rev-vdW-DF2 gives CoNi3B4 (Pm) (remark: doubtful: it includes the strain energy of another functional's geometry) an excess enthalpy over a mechanical mixture of Pnma CoB and Pnma NiB of 4.799 meV/atom.